First-principles data

Q: What does r2SCAN meta-GGA give for Ag2BeSiO4 in Pc?
A: The formation energy per atom is -1.93 eV atom⁻¹.